crystal, space group, method, me* [m_0]
Tl₃AgTe₂, "P2₁/c, monoclinic", r2SCAN+rVV10, 0.20
Sc₆ReO₁₂, "R-3, rhombohedral", r2SCAN, 6.90
C₁₈H₁₀F₂N₂O₄, "P-1, triclinic", r2SCAN+rVV10, 8.60
Li3Zn2SbO6, C2/m, r2SCAN, 0.44